{"formula": "dialuminum tritelluride (Al₂Te₃)", "sg": "Cc", "xc": "r2SCAN", "bulk modulus [GPa]": 26}
{"formula": "Mg₆Be₆PbSn₁₁P₂₄", "sg": "C2", "xc": "r2SCANh", "calculated band gap [eV]": 1.6}
{"formula": "La₄IrCu₂Si₃HCl", "sg": "R3m", "xc": "r2SCAN", "magnetic moment [μB/atom]": 0.0}
{"formula": "SrAg35", "sg": "P-6m2", "case": "(11-20) surface", "xc": "r2SCAN", "surface energy [J/m2]": 0.9}